First-principles data

Compound	Space group	System	Method	Remark	Result
PtAgF6	R-3	neutral antisite silver on the platinum sublattice (Ag_Pt), 32-atom supercell	DFT (r2SCAN)	-	density of states within about 0.4 eV of the Fermi level 0.500 states/eV per atom
Mg3Y3IrAgCu	P3	neutral Ir-on-Mg antisite, 27-atom cell	hybrid DFT (HSE06)	-	density of states within about 0.4 eV of the Fermi level 0.590 states/eV per atom
LaPt2PdSi2	C2/m	substitutional iridium on the platinum site (Ir_Pt), 1/8 substitution	DFT-PBEsol	-	density of states within about 0.4 eV of the Fermi level 0.413 states/eV per atom
Ga3AlN2As2	Pm	neutral aluminum vacancy (V_Al), 32-atom supercell	hybrid DFT (HSE06)	-	density of states within about 0.4 eV of the Fermi level 0.113 states/eV per atom
MgSn2HgSe4	P2/m	-	SG4	-	density of states within about 0.4 eV of the Fermi level 0.225 states/eV per atom
Ba5InSi2	Fmmm	substitutional aluminum on the indium site (Al_In), 1/4 substitution	hybrid DFT (HSE06)	-	density of states within about 0.4 eV of the Fermi level 0.687 states/eV per atom
Cu3Au-type PtCu3	-	substitutional bismuth on the copper site (Bi_Cu), 1/24 substitution	hybrid DFT (HSE06)	-	density of states within about 0.4 eV of the Fermi level 0.191 states/eV per atom
HfNi6Sb	P4/mmm	-	HLE17	-	density of states within about 0.4 eV of the Fermi level 0.514 states/eV per atom
CaMg8Al4	C2/m	neutral Ca-on-Mg antisite (14-fold site), 26-atom cell	HSE03	-	density of states within about 0.4 eV of the Fermi level 0.372 states/eV per atom
NbNiSi	P4/nmm	substitutional indium on the silicon site (In_Si), 1/8 substitution	hybrid DFT (HSE06)	-	density of states within about 0.4 eV of the Fermi level 0.570 states/eV per atom
β′-Mg9Si5	-	substitutional bismuth on the magnesium site (Bi_Mg) (11-fold site), 1/18 substitution	HSE03	-	density of states within about 0.4 eV of the Fermi level 0.149 states/eV per atom
TiIr2Al8	Immm	-	DFT-PBEsol	doubtful: the average over energy may be far from the value at the Fermi level itself, and can even change the other way	density of states within about 0.4 eV of the Fermi level 0.353 states/eV per atom
HfTiI6	P-31m	-	r²SCAN+rVV10	doubtful: the cells may differ in a second way, such as a distortion that only some of them made, so their differences needn't come from the stated change	density of states within about 0.4 eV of the Fermi level 0.430 states/eV per atom; spin polarisation near the Fermi level 63.29 %; largest spin moment on one atom 1.027 μB
Ta13Nb3	Amm2	neutral tantalum vacancy (V_Ta) (site 5 of 7), 32-atom supercell	hybrid DFT (HSE06)	doubtful	density of states within about 0.4 eV of the Fermi level 0.960 states/eV per atom
delta-Al3Ni2	-	substitutional lithium on the nickel site (Li_Ni), 1/12 substitution	HISS	-	density of states within about 0.4 eV of the Fermi level 0.212 states/eV per atom
SrLaCu2Sb2	P-3m1	K substituting for La, 1 in 4	r²SCAN+SOC	-	density of states within about 0.4 eV of the Fermi level 0.325 states/eV per atom
Ba2SbTe5	I4mm	-	hybrid DFT (HSE06)	-	density of states within about 0.4 eV of the Fermi level 0.172 states/eV per atom
Ag3Cu2Pt2	Fmmm	-	DFT-PBEsol	-	density of states within about 0.4 eV of the Fermi level 0.433 states/eV per atom; energy of mixing from Ag3Cu4 and Ag3Pt4 in the I4/mmm structure -70.40 meV/atom
Mg2Si	Pnma	-	DFT (LDA)	-	density of states within about 0.4 eV of the Fermi level 0.213 states/eV per atom
BaSr15	P4/mmm	-	r²SCAN+SOC	-	density of states within about 0.4 eV of the Fermi level 1.251 states/eV per atom
Sc2CrPt9	P4/mmm	-	r²SCAN+rVV10	-	density of states within about 0.4 eV of the Fermi level 0.790 states/eV per atom; spin polarisation near the Fermi level 26.49 %; largest spin moment on one atom 3.297 μB
PtAl3	Cmcm	neutral platinum vacancy (V_Pt), 32-atom supercell	hybrid DFT (HSE06)	-	density of states within about 0.4 eV of the Fermi level 0.238 states/eV per atom
Sc3Zn8Al	R3m	-	hybrid DFT (HSE06)	-	density of states within about 0.4 eV of the Fermi level 0.486 states/eV per atom
AuIn	P6_3/mmc	substitutional mercury on the indium site (Hg_In), 1/16 substitution	DFT-PBEsol	-	density of states within about 0.4 eV of the Fermi level 0.417 states/eV per atom
ScRhGaAl4	P4/mmm	neutral Rh vacancy, 28-atom cell	r²SCAN+SOC	-	density of states within about 0.4 eV of the Fermi level 0.310 states/eV per atom
MnAl	Pm-3m	substitutional tantalum on the aluminum site (Ta_Al), 1/16 substitution	DFT (r2SCAN)	-	density of states within about 0.4 eV of the Fermi level 0.531 states/eV per atom; spin polarisation near the Fermi level -31.43 %; largest spin moment on one atom 3.392 μB
TaCoTe2	P21/c	Se substituting for Te (5-fold site), 1 in 16	vdW-DF3-opt1	-	density of states within about 0.4 eV of the Fermi level 0.705 states/eV per atom
TaNb2C2	R-3m	substitutional vanadium on the niobium site, 1/14 substitution	r²SCAN+SOC	-	density of states within about 0.4 eV of the Fermi level 0.392 states/eV per atom
WPd9Zn2	P4/mmm	Au substituting for Pd (site 3 of 4), 11.1% Au	hybrid DFT (HSE06)	-	density of states within about 0.4 eV of the Fermi level 0.288 states/eV per atom
B20 NiSi	P213	Ge substituting for Si, 1 in 16	DFT (r2SCAN)	-	density of states within about 0.4 eV of the Fermi level 0.335 states/eV per atom
Ti3TaNb2GeSi2	Amm2	-	DFT-PBEsol	-	density of states within about 0.4 eV of the Fermi level 0.775 states/eV per atom; shear modulus (Hill average) 90.23 GPa; Young's modulus (Hill average) 232.1 GPa; highest zone-centre vibration of the computed cell 422.9 cm⁻¹; energy of mixing from Ti3Nb3GeSi2 and Ti3Ta3GeSi2 in the P-62m structure -0.204 meV/atom; Poisson's ratio (Hill average) 0.286
WPtCu	P4/nmm	-	HISS	-	density of states within about 0.4 eV of the Fermi level 0.269 states/eV per atom